When a freestanding (010)-oriented antipolar Pbca HfO$_2$ thin film with a thickness of 6 cation layers (-1.5% biaxially strained bare slab, indexed to a 10.0 × 5.2 × 5.0 Å cell) is calculated with r2SCAN on r2SCAN+rVV10 geometries (remark: not checked against measurements), the E$_{surf}$ (mean of both faces, relative to the equally strained crystal) is 2.02 J m-2, the energy difference ΔE relative to the undeformed monoclinic (P21/c) bulk crystal is 585.3 meV per cation, the total energy of the uncleaved crystal at matching strain relative to that of undeformed monoclinic bulk (space group P21/c) is 71.6 meV per cation and the absolute difference in E$_{vac}$ between the top and bottom surfaces is 0.00 eV. We ran r2SCAN+rVV10 on a Hf atom (in C8H23HfN4; bonded to 4 N, and to 2 O of the surface) of the adsorbed product of the step O-Hf(NEtMe)3* + Me2NNH2 → O-Hf(NEtMe)2(NHNMe2)* + HNEtMe (earlier: Hf(NEtMe)4 binds at O-H and loses NEtMe as HNEtMe) on α-cristobalite SiO2(101) with 4.9 single silanols per nm² (coverage 0.61 per nm²) (remark: the product may have lower forms) and found that its Hf-N bond length (min) is 2.03 Å, its length of the longest hafnium–nitrogen bond is 2.35 Å, its min. Hf-O bond length (to surface) is 1.99 Å, its longest Hf–O(surf) bond length is 2.51 Å and its z coordinate relative to the highest non-hydrogen atom of the slab without adsorbate is 1.4 Å. When an O atom (neighbours Ga at 1.80 Å (which has 3 O), Ga at 1.87 Å (4 O), In at 2.37 Å (5 O); 2.24 Å from the defect) at an O vacancy (charge +1; the missing O was bonded to 2 In, 1 Ga and 1 Zn; nearest metals Ga at 1.6 Å, Zn at 2.0 Å, In at 2.1 Å, In at 2.5 Å and Zn at 3.3 Å) in a-InGaZnO$_4$ obtained at a quenching rate of 3 K ps⁻¹ is calculated with r²SCAN (remark: a learned potential made the glass; this form is never the stable one in HSE06), the s-projected atomic spin population (PAW sphere) is 0.004 electrons and the p-orbital spin population in the atom's PAW sphere is 0.060 electrons. When SiMe3Cl adsorbed on 4H-SiC(0001), with one OH on each top Si atom (molecular adsorption, coverage 1.02 nm⁻²) is calculated with ωB97M-V//r2SCAN+rVV10 (remark: not checked against measurements; an idealized termination), the E$_{slab}$+ads − E$_{slab}$ − E$_{ads}$,free is -0.44 eV. When a random distribution of interstitial carbon in elemental ruthenium [P6$_3$/mmc] (N$_{defects}$/N$_{sites}$ = 12.0/100) is calculated with GGA-PBEsol, the Fermi-level DOS per atom is 0.88 states/(eV atom). When the aqueous species Al(C$_3$H$_2$O$_4$)(H$_2$O)$_4$⁺ (octahedral, singlet, ligand bound by 2 carboxyl O; ligand, in any protonation state: malonate) is calculated with ωB97M-V/SMD//B3LYP-D4 with no outer waters, the lowest aluminum–carboxyl oxygen Wiberg bond order is 0.45, the highest Al–O(carboxyl) Wiberg bond order is 0.46, the smallest Wiberg bond order among the Al–OH2 bonds is 0.34 and the maximum aluminum–water bond order (Wiberg) is 0.35. We ran r²SCAN on the Si–O complex (Si$_{Hf}$–O$_{i}$) in ordered Hf$_{0.5}$Zr$_{0.5}$O$_2$ [Pc] (polar orthorhombic, layer-by-layer Hf/Zr ordering on (001), defect charge 0) and found that its Bader atomic charge at a single O site (distance to defect centre: 2.7 Å) is -1.44 e, its Bader atomic charge at a single O site (distance to defect centre: 3.1 Å) is -1.30 e, its Bader atomic charge at a single O site (distance to defect centre: 3.3 Å) is -1.31 e, its Bader atomic charge at a single O site (distance to defect centre: 3.4 Å) is -1.32 e, its mean Bader charge on 2 Zr atoms at 3.5 Å from the defect centre is 2.67 e and its mean Bader charge on 2 Hf atoms at 3.6 Å from the defect centre is 2.65 e. When the gas-phase dissociative electron attachment e⁻ + GeMe2 → GeMe + CH3⁻ is calculated with PBE0-D3(BJ)//ωB97X-D3(BJ) (remark: not checked against measurements; a structure keeps a stray imaginary mode), the minimum energy thermochemically required for the reaction at 0 K is 2.74 eV. When monoclinic β-Ga$_2$O$_3$ (C2/m) with 8.33% of the Ga atoms replaced by Sc (3.2×10²¹ cm⁻³) (neutral dopant in a periodic supercell, site coordinated by 6 O, undoped r2SCAN lattice parameters, without SOC) is calculated with r²SCAN (remark: the same calculation in HSE06 missed its lab check), the computed change in E$_g$ with doping (host-like valence edge to host-like conduction edge) is 0.315 eV. When the reaction Mo((CH3)3CN)2(N(CH3)2)2* → Mo((CH3)3CN)2(N(CH3)2)* + N(CH3)2* on Mo(111) is calculated with rev-vdW-DF2 (remark: this method puts whole depositions too far uphill), the reaction energy relative to isolated adsorbed species, without coadsorbate interactions is -1.78 eV. When a substitutional vanadium impurity at the La site in hexagonal lanthanum(III) oxide [P-3m1] (ground-state configuration in each charge state) is calculated with r²SCAN (remark: the supercell may bias an open shell's anisotropy; not checked against measurements), the lowest principal value of the force dipole tensor at defect charge q = 0 (positive when it dilates the crystal) is -8.3 eV, the P$_2$ (q = 0), elastic dipole tensor eigenvalue with P$_1$ ≤ P$_2$ ≤ P$_3$ (positive for expansion) is -8.3 eV and the largest eigenvalue of the defect force-dipole tensor at charge 0 (positive when the defect expands the lattice) is -0.1 eV. We ran r2SCAN+rVV10 on the reaction Ga(C2H5)2* → GaC2H5* + H* + C2H4(g) (β-hydride elimination; the group's β H atom goes to a surface Si atom that is three or more bonds from its site) at the two atoms of one dimer (Si-Ga(C2H5)2 and Si-H) on otherwise clean Si(001)-2×1 (2.36 nm² cell) (remark: not checked against measurements; the surface rearranged as it relaxed) and found that its ΔE$_{des}$ of the gaseous product is 0.45 eV. When the reaction Si(nPr)Cl3 → Si(nPr)Cl2* + Cl* (Si(nPr)Cl3 = trichloro(propyl)silane) on a-Al$_2$O$_3$ (7.2 OH/nm²) (1.11 nm² periodic slab model) is calculated with r2SCAN+rVV10 (remark: one patch of a glass that a learned potential made; the slab has a lower form), the transition-state Bader charge of the reacting Al atom is 2.59 e, the transition-state Bader charge of the reacting O atom is -1.46 e, the transition-state Bader charge of the reacting Si atom is 2.96 e and the transition-state Bader charge of the reacting Cl atom is -0.78 e. We ran RPBE//rev-vdW-DF2 on BH$_2$N(C(CH$_3$)(NCH(CH$_3$)$_2$))(CH(CH$_3$)$_2$) adsorbed on the Cu(111) surface (remark: the same calculation in rev-vdW-DF2 missed its lab check) and found that its chemisorption or physisorption energy (negative if bound) is 0.97 eV and its E$_{form}$ using BH$_3$, NH$_3$, CH$_4$ and H$_2$ gases as references is 7.97 eV. When an O atom (bonded to C; O-C 1.16 Å) of intact adsorbed Co(CO)3(NO) on clean NiSi(010) (Pnma setting, b the shortest axis) (surface coverage 0.89 nm⁻²) is calculated with PBEsol ΔSCF on r2SCAN+rVV10 geometries (remark: not checked against measurements; the thin slab distorts; the surface is metastable, as it has a lower form; partly dissociated, with a bond stretched by over 18%; a bond of the surface opens), the O 1s binding energy shift relative to O bonded to C in gas-phase Co(CO)$_3$(NO) (work function of the adsorbate-free surface added) is -3.58 eV. When interstitial Ta (Ta$_{i}$) in β-trisilicon tetranitride (charge +3, spin 1, about S6 symmetry, nucleus: Si with 4 N at 1.69 to 1.78 Å, 2.86 Å from the atom with the most spin, mean of 6 alike) is calculated with HSE (remark: the isotropic part lacks core polarization), the ²⁹Si isotropic hf coupling (A$_{xx}$ + A$_{yy}$ + A$_{zz}$)/3 is -3.94 MHz and the anisotropic part b of the silicon-29 hyperfine interaction (where A∥ = a + 2b) is -0.45 MHz. When a substitutional Cr impurity at the Zn site (Cr$_{Zn}$) in zincblende zinc monoselenide is calculated with r2SCAN with HSE06 band edges (remark: a charge may not be stable; this method missed its lab check), the highest thermodynamically stable charge state is 2 e. We ran ωB97M-V//ωB97X-D3(BJ) on the gas-phase ligand exchange Nb(CH3)3Cl2 + SiH2Cl2 → Nb(CH3)2Cl3 + SiH2ClCH3 (remark: not checked against measurements) and found that its activation enthalpy ΔH‡ at 298 K for the singlet pathway from isolated reactants is 139.6 kJ/mol. When the aqueous equilibrium [Si(C2HO4)(OH)3(H2O)] ⇌ [Si(C2O4)(OH)3]⁻ + H2O + H⁺ (ligand, in any protonation state: oxalate) is calculated with ωB97M-V/SMD//B3LYP-D4 with 12 explicit outer waters plus a DLPNO-CCSD(T) correction found without them (remark: the same calculation in ωB97M-V/SMD missed its lab check; the method's mean absolute error on like measurements is 1.9 log units), the pKa (25 °C) is -2.7. We ran LC-ωPBE-D3(BJ)/SMD//B3LYP-D4 on the aqueous cleavage of the Si-C bond of SiF3-CH2SiH3 (a cluster model of SiC or SiCO) by HF2⁻ (3 further explicit waters, etchant at 1 mol/L, associative path) (remark: this method missed its lab check; the change with temperature is unreliable) and found that its base-10 logarithm of the per-bond Eyring rate in s⁻¹ at 80 °C and an etchant concentration of 1 mol L⁻¹ is -5.2. We ran r2SCAN+rVV10//rev-vdW-DF2 on the reaction CH3CH2CH2C* → CH3CH2CHC* + H* on Rh(111) (remark: not checked against measurements; the slab's lower magnetic state isn't used) and found that its reaction energy relative to isolated adsorbed species, without coadsorbate interactions is -0.04 eV. We ran r²SCAN on an O atom (bonded to 2 In and 2 Zn; 2.98 Å from the defect) at interstitial H (charge -1; as a hydroxyl; nearest metals Ga at 2.3 Å, In at 2.7 Å, In at 2.7 Å, Zn at 3.1 Å and In at 3.2 Å) in In-Ga-Zn oxide (amorphous, 3:1:2 metal atomic ratio) (remark: not checked against measurements; a learned potential made the glass; metals trap two of the electrons, and in HSE06 such forms are almost never as stable as charge +1; includes a lasting rearrangement of the glass; without the cell's charged background, about 0.2 eV higher per unit of positive charge; with the core hole its sign may differ) and found that its O 1s binding energy shift in the initial-state approximation, relative to the O mean in the pristine film is -0.14 eV and its initial-state chemical shift of the O 1s XPS binding energy from the same atom's defect-free value is -0.10 eV.